{"formula": "PuTa2Rh9", "sg": "P-3m1", "xc": "DFT-HSE06", "remark": "doubtful: it includes the strain energy of another functional's geometry", "mixing enthalpy with respect to Pm-3m PuRh3 and Pm-3m TaRh3 [meV per atom]": -246.4}